DFT results

(101)-oriented alpha-cristobalite SiO2 with 4.9 Q3 Si-OH surface sites per nm², band of the bend of OH bonded to Si (the lower in wavenumber of 2 such; 3 modes per cell) at the reacting site after the step In-O-H* + HfCl4 → In-O-HfCl3* + HCl (earlier: InMe3 binds at O-H and loses Me as CH4, then H2O replaces the grafted group's Me with OH, releasing CH4 (twice)), 1.6 nm² surface cell / GGA-PBEsol (remark: not checked against measurements; another conformer than in r2SCAN+rVV10; the product may have lower forms) / infrared intensity (per cell, field normal to the surface) 250 km/mol